* a-InGaZnO$_{4}$ containing one V_O (cooling rate = 3 K/ps), mean over sites: r2SCAN (remark: a learned potential made the glass; not checked against measurements) lowest one-hop vacancy diffusion barrier, q = +2 0.65 eV